Simulation summary

rVV10 predicts that Ta₄ReSe₁₀ (Cm, #8) has an E$_{f}$ of -0.66 eV per atom.
HSE06 hybrid DFT gives Pt$_{8}$Al (I4/mmm, no. 139) (remark: doubtful: it includes the strain energy of another functional's geometry) an E$_{f}$ of -0.41 eV per atom.